Calculated properties

Compound & Space group & System & Theory & Remark & Result \\
\hline
amorphous InGaZnO4 (cooled at 270 K/ps) & - & Zn atom (bonded to 5 O; 3.59 Å from the defect) at interstitial H (charge -1; as H on metal; nearest metals In at 1.8 Å, In at 2.8 Å, Zn at 3.1 Å, Ga at 3.1 Å and Zn at 3.3 Å) & HSE06 on r²SCAN geometries & such values missed their lab check; a learned potential made the glass; usually not the lowest form at this charge & ⁶⁷Zn NQCC (C_Q) 24.9 MHz \\
gas-phase reaction Ti(NMe2)2 → Ti(NMe2) + NMe2 & - & - & a collision-limit estimate on r²SCAN-D4//PBE0-D3(BJ) & not checked against measurements & log10 of the upper limit to the high-pressure-limit rate constant (s⁻¹) at 200 °C -18.0; log10 of the upper limit to the high-pressure-limit rate constant (s⁻¹) at 300 °C -11.5; log10 of the upper limit to the high-pressure-limit rate constant (s⁻¹) at 400 °C -6.9 \\
a-Ga$_{2}$O$_{3}$ & - & Ga atom (bonded to 4 O; 3.73 Å from the defect) at interstitial H (charge +1; as a hydroxyl; nearest metals Ga at 2.4 Å, Ga at 2.5 Å, Ga at 2.6 Å, Ga at 2.7 Å and Ga at 3.2 Å) & r²SCAN & not checked against measurements; a learned potential made the glass; without the cell's charged background, about 0.2 eV higher per unit of positive charge; with the core hole its sign may differ & initial-state contribution to the Ga 1s binding energy shift from the average over Ga atoms in the defect-free film -0.31 eV; defect-induced initial-state shift in the Ga 1s binding energy of the same atom 0.02 eV \\
a-SiO$_{2}$ with a surface OH coverage of 4.1 per nm² & - & reaction [C4H7O2]* + Hf(NMe2)4 → NMe2* + [C4H7O2]Hf(NMe2)3 (Hf(NMe2)4 = tetrakis(dimethylamido)hafnium) at a full inhibitor layer of butanoic acid (bound by nPrCOOH + OH* → C4H7O2* + H2O; 3.4 per nm²), less one molecule per cell,, 1.45 nm² cell & HSE06-D3(BJ)//r²SCAN+rVV10 & not checked against measurements; one patch of a glass that a learned potential made; the by-product is still bonded; the slab has a lower form & energy of the byproduct-bound intermediate relative to the separated reactants -0.23 eV \\
anatase (titanium dioxide) & - & Cu$_\text{i}$ defect & G0W0 from r²SCAN + r²SCAN relaxation energies & a lower state may be missing; less sure for a partly filled d or f shell; the host's gap is unsure; not converged with the cell's size; not checked against measurements & trap level E$_{t}$ − E$_{v}$ (+3/+2) 1.20 eV \\
chlorine-passivated Si(100)-2×1 surface with one chlorine atom on each dimer atom & - & etch step (*Si)2(*SiCl)SiCl + H2O(g) → (*Si)2SiCl(OH) + *SiHCl (H2O breaking the Si-Si dimer bond), 1.18 nm² cell & transition-state theory on HSE06-D3(BJ)//r²SCAN+rVV10 & r2SCAN+rVV10 missed its lab check on barriers & log base 10 of the number of barrier crossings per second per open site from the gas at 25 °C and 1 Torr -18.2; log base 10 of the number of barrier crossings per second per open site from the gas at 250 °C and 1 Torr -9.5; log base 10 of the number of barrier crossings per second per open site from the gas at 600 °C and 1 Torr -4.7 \\
cubic indium oxide & - & Al$_\text{In}$–C$_\text{O}$ complex, in its lowest form at each charge & r²SCAN & not checked against measurements & relaxation volume for q = +2, E$_{F}$ at the VBM 15.3 Å³; relaxation volume at charge +2, Fermi level at the bottom of the conduction band 26.1 Å³; minimum dE_f/dε over defect orientations for biaxial tensile strain in the (001) plane, q = +2, E$_{F}$ at the VBM -231 meV/%; largest (most positive) strain derivative of the formation energy among defect orientations, (001) biaxial tension, charge state +2, Fermi level at the valence band maximum -22 meV/%; strain sensitivity of the defect formation energy under [110] uniaxial tensile stress, signed minimum over orientations (q = +2, Fermi level at VBM) -105 meV/%; max. dE_f/dε over orientations (uniaxial stress ∥ [110], tensile ε > 0, q = +2, E$_{F}$ = E$_{VBM}$) 28 meV/% \\
the gas-phase ion-pair formation e⁻ + Zn(Me-amd)2 → Zn(Me-amd)⁺ + Me-amd⁻ + e⁻ & - & Me-amd: N,N'-dimethylacetamidinato & ωB97M-V//ωB97X-D3(BJ) & not checked against measurements & 0 K thermochemical threshold energy 8.56 eV \\
polar orthorhombic (Pca21) Hf0.5Zr0.5O2 & - & stress-free, one quasi-random Hf16Zr16O64 cell, uniform polarization reversal with the polar and spacer layers swapping roles & r²SCAN+rVV10 & another path to the same state is lower & transition-state cell volume normalised by the number of cation sites 35.76 Å³; computed E$_{gap}$ (at the transition state) 5.22 eV \\
Ga dangling bond back-bonded to three As atoms near the HfO$_{2}$/GaAs(110) interface & - & 1.0 Å into the GaAs from interface 1, the upper (110) face of GaAs against HfO2, total charge 0, reaction: Ga• + H2 → Ga-H + H & r²SCAN & one path at one site in one model; the H2 is bound to the site; the released atom ends up bonded, not free; the products have a lower arrangement; not checked against measurements & ΔE$_{FS}$ vs. DB⁰ + H$_{2}$(g) 0.63 eV \\
niobium & Im-3m & Pb$_\text{Nb}$ defect & RPBE + defect scattering theory & - & residual resistivity per atomic percent in the dilute limit 5.85 μΩ cm per at.% \\
non-defective In–O linkage near the a-SiO$_{2}$/a-InGaZnO$_{4}$ heterointerface (model 2) & - & 0.2 Å into the amorphous SiO2 from interface 2, total charge 0, reaction: In-O + H2O → In-OH + H-O & RPBE + transition-state theory with a kT/h prefactor & one path at one site in one model; the bonds that change differ from those named; not checked against measurements & log10 of the ZPE-corrected reverse rate constant in s⁻¹ at 125 °C 8.6; log10 of the ZPE-corrected reverse rate constant in s⁻¹ at 400 °C 10.6 \\
amorphous In-Ga-Zn oxide (In:Ga:Zn = 1:2:1) & - & In atom (bonded to 5 O at 2.05 to 2.24 Å), defect-free, quenched sample 2 & r²SCAN & such values missed their lab check, which had only other elements; a learned potential made the glass & ¹¹⁵In nuclear quadrupole coupling constant (C_Q) 256 MHz; EFG tensor asymmetry 0.58 \\
CH$_{2}$CCHC* dissociation into CH$_{2}$CCC* + H* on ScSi(010) (Sc/Si termination, c < a < b setting) & - & - & harmonic transition-state theory on rev-vdW-DF2 & this method missed its lab check on barriers & log10(k$_{1}$/s⁻¹), forward step, T = 200 °C 2.4; log10(k$_{1}$/s⁻¹), forward step, T = 300 °C 4.2; log10(k$_{1}$/s⁻¹), forward step, T = 400 °C 5.5; log10 of the reverse reaction rate per site in s⁻¹ at unit coverages and 300 °C 4.9 \\
*SiClF$_{2}$ → *SiClF + *F on t-WSi$_{2}$(112) (tetragonal phase, Si-terminated) & - & - & optB88-vdW//rev-vdW-DF2 & the same calculation in rev-vdW-DF2 missed its lab check; the surface itself rearranges & transition-state energy relative to the adsorbed reactant 0.44 eV \\
clean Co(0001) surface & - & surface Co atom (bonded to 9 Co, and to Cl of the adsorbate; 0.1 Å above the adsorbate-free surface's top heavy atom; one of 5 alike) beside reacted SiCl4 (split into Cl2Si (on Co) and 2 × Cl (on Co)), coverage 1.19 per nm² & RPBE ΔSCF on r²SCAN+rVV10 geometries & its lab check passed, but had no case like this; other products may be lower; about the mean of a spin-split line & ΔE$_{B}$(Co 2p3/2) relative to the substrate line -0.20 eV \\